With r²SCAN, we obtain for Ba₉In₃O₂ (P3̄m1) a mean atoms-in-molecules (AIM) charge on Ba of 1.05 e, a mean atoms-in-molecules (AIM) charge on In of -2.05 e and a mean atoms-in-molecules (AIM) charge on O of -1.48 e. With r²SCAN, we obtain for Sc₃Cu₂Ge₄ (C2/m) a mean atoms-in-molecules (AIM) charge on Sc of 1.53 e, a mean atoms-in-molecules (AIM) charge on Cu of -0.30 e and a mean atoms-in-molecules (AIM) charge on Ge of -0.99 e. With r²SCAN, we obtain for TlMnTiS₃ (Cmcm) a mean atoms-in-molecules (AIM) charge on Tl of 0.65 e, a mean atoms-in-molecules (AIM) charge on Mn of 1.08 e, a mean atoms-in-molecules (AIM) charge on Ti of 1.73 e and a mean atoms-in-molecules (AIM) charge on S of -1.15 e. With r²SCAN, we obtain for HfTeO₅ (C2/c) a mean atoms-in-molecules (AIM) charge on Hf of 2.79 e, a mean atoms-in-molecules (AIM) charge on Te of 3.58 e and a mean atoms-in-molecules (AIM) charge on O of -1.27 e. With r²SCAN+rVV10, we obtain for Ba2AuBi2 (C2/m) a mean atoms-in-molecules (AIM) charge on Ba of 1.28 e, a mean atoms-in-molecules (AIM) charge on Au of -0.84 e and a mean atoms-in-molecules (AIM) charge on Bi of -0.86 e. With r²SCAN, we obtain for ScZrAg6 (Pmm2) a mean atoms-in-molecules (AIM) charge on Sc of 1.62 e, a mean atoms-in-molecules (AIM) charge on Zr of 1.62 e and a mean atoms-in-molecules (AIM) charge on Ag of -0.54 e. Calculations on CaPd₄In₃ (P4/mmm) with r²SCAN yield a mean atoms-in-molecules (AIM) charge on Ca of 1.35 e, a mean atoms-in-molecules (AIM) charge on Pd of -0.71 e and a mean atoms-in-molecules (AIM) charge on In of 0.50 e. With r²SCAN, we obtain for FeInUS₃ (Cmcm) a mean atoms-in-molecules (AIM) charge on Fe of 0.81 e, a mean atoms-in-molecules (AIM) charge on In of 0.72 e, a mean atoms-in-molecules (AIM) charge on U of 1.92 e and a mean atoms-in-molecules (AIM) charge on S of -1.15 e. With r²SCAN, we obtain for CePdF₆ (P3̄1c) a mean atoms-in-molecules (AIM) charge on Ce of 2.65 e, a mean atoms-in-molecules (AIM) charge on Pd of 1.42 e and a mean atoms-in-molecules (AIM) charge on F of -0.68 e. With r²SCAN, we obtain for MgAuGa₃ (P2₁/m) a mean atoms-in-molecules (AIM) charge on Mg of 1.60 e, a mean atoms-in-molecules (AIM) charge on Au of -1.57 e and a mean atoms-in-molecules (AIM) charge on Ga of -0.01 e. Calculations on Mg6Ir5Cu (Cmmm) with r²SCAN yield a mean atoms-in-molecules (AIM) charge on Mg of 1.61 e, a mean atoms-in-molecules (AIM) charge on Ir of -1.80 e and a mean atoms-in-molecules (AIM) charge on Cu of -0.64 e. Calculations on SrZrWO₆ (P3̄1c) with r²SCAN yield a mean atoms-in-molecules (AIM) charge on Sr of 1.71 e, a mean atoms-in-molecules (AIM) charge on Zr of 2.66 e, a mean atoms-in-molecules (AIM) charge on W of 3.14 e and a mean atoms-in-molecules (AIM) charge on O of -1.25 e.